DFT results

Compound	Symmetry	System	Method	Remark	Result
orthorhombic Ba3In2P4	Pnnm	absolute temperature 300 K	r2SCAN+rVV10	-	ω at 50% κph accumulation 38 cm^-1; ω at 90% κph accumulation 90 cm^-1
cubic TiFeAl2	F-43m	-	DFT-r2SCAN	-	root-mean-square displacement of Ti along one axis at 0 K 0.042 Å; root-mean-square displacement of Fe along one axis at 0 K 0.043 Å; root-mean-square displacement of Al along one axis at 0 K 0.050 Å
orthorhombic Gd3FeO6	Cmc21	absolute temperature 300 K	r2SCAN+U	-	lattice component of thermal conductivity (κl) 4.7 W/(m K); isotopically pure lattice thermal conductivity 4.8 W/(m K); κ_lat (grain size 100 nm) 3.0 W/(m K); phonon thermal diffusivity Dph 2.0 mm²/s; volumetric heat capacity at constant volume 2.42 MJ/(m³ K); heat-capacity-weighted anharmonic linewidth-to-frequency ratio in percent 2.1
pyrite-type SnO2	Pa-3	conduction-band electrons	r2SCAN + spin-orbit coupling	-	Seebeck coefficient at 900 K and a carrier concentration of 1e+18 cm⁻³ -418 uV/K; Seebeck coefficient at 900 K and a carrier concentration of 1e+19 cm⁻³ -228 uV/K; Seebeck coefficient at 900 K and a carrier concentration of 1e+20 cm⁻³ -81 uV/K
monoclinic Sr6Te5Se	C2/m	absolute temperature 300 K	r2SCAN+rVV10	-	cubic anharmonicity of the forces at classical thermal amplitudes as a percentage of the harmonic term 20; four-phonon percentage of the total scattering rate of heat-carrying phonons 12
rhombohedral MgSbF6	R-3	-	DFT-r2SCAN	without LO-TO splitting	ω_max(Γ) 562 cm^-1
Mg3Pd	P63cm	-	DFT-r2SCAN	-	Drude plasma frequency in the a direction 5.3 eV; plasma energy along the c axis 5.5 eV
cubic NbV2Al	Fm-3m	-	DFT-r2SCAN	-	cv at 298 K 0.403 J/g·K
scheelite-type SrCrO4	-	hole carriers	r2SCAN + spin-orbit coupling	-	Seebeck coefficient at 600 K and a carrier concentration of 1e+18 cm⁻³ 820 uV/K; Seebeck coefficient at 600 K and a carrier concentration of 1e+19 cm⁻³ 622 uV/K; Seebeck coefficient at 600 K and a carrier concentration of 1e+20 cm⁻³ 424 uV/K; Seebeck coefficient at 600 K and a carrier concentration of 1e+21 cm⁻³ 229 uV/K
MoTe2O7	P21/c	-	DFT-r2SCAN	-	maximum polar LO phonon wavenumber 950 cm^-1
tetragonal Ba2HfMoO6	I4/mmm	-	r2SCAN+U	without LO-TO splitting	ω_max(Γ) 805 cm^-1
CaNbO4	P-1	-	DFT-r2SCAN	-	average self-force constant of Ca 121 N/m; average self-force constant of Nb 571 N/m; average self-force constant of O 232 N/m